DFT results

crystal; symmetry; system; method; remark; ω_max(Γ) [1/cm]
Ca4PbTe5; I4/mmm, tetragonal; +5.4% [100]/[001] shear strain; PET-OMAD-S (machine-learned potential); without LO-TO splitting; 186
PbLaZnNbO6; R3, rhombohedral; -; SevenNet-0 (machine-learned potential); without LO-TO splitting; 714
Cs2NbF4; I4/mmm, tetragonal; -; PET-MAD-S 1.6 (machine-learned potential); without LO-TO splitting; 461
MgHgZn3S5; R3m, rhombohedral; with the lattice vectors of CdHgZn3S5; DFT-r2SCAN; without LO-TO splitting; 381
CsBeAs; P-6m2, hexagonal; -; DFT-r2SCAN; without LO-TO splitting; 512
MgCd2SeSTe; Cm, monoclinic; (001) biaxial strain, ε∥ = +3%, ε⊥ = 0; DFT-PBEsol; without LO-TO splitting; 294
RbNaCdSnCl6; R3, rhombohedral; -; DFT-r2SCAN; without LO-TO splitting; 259
ScGa2Al3; P-4m2, tetragonal; -; HISS; without LO-TO splitting; 334
BaSbAsO6; P312, trigonal; -; DFT-HSE06; without LO-TO splitting; 718
GeBi4Te7; P-3m1; +3% shear strain between [1-100] and [0001]; rVV10; without LO-TO splitting; 139
WGe2; I4/mmm, tetragonal; -; BEEF-vdW; without LO-TO splitting; 260
Ti5Cu; Cmmm, orthorhombic; -; PET-OMAD-S (machine-learned potential); "doubtful: it relaxed to a cell whose proportions differ from the given one's by over 8%; without LO-TO splitting"; 276